Crystal & Case & Theory & Remark & Energy of the solute at its most stable segregation site minus that at an interstitial site in bulk CoSi [eV] \\
\hline
interstitial C at the coincidence interface of B20 CoSi(001) with TiN(001) & one solute atom per 0.77 nm², matched at 4:9 surface cells, rotated by 0°, TiN strained by -2.4% and -2.4% & DFT (PBEsol) & not checked against measurements; an idealized interface, with no sites tried inside the TiN; the interface was relaxed in a higher electronic state & -3.10 \\
interstitial B at the coincidence interface of B20 CoSi(001) with two sheets of graphene & one solute atom per 0.77 nm², matched at 4:15 surface cells, rotated by 15°, graphene strained by 0.8% and -3% & rev-vdW-DF2 & not checked against measurements; an idealized interface, with no sites tried inside the graphene; the interface was relaxed in a higher electronic state & -1.44 \\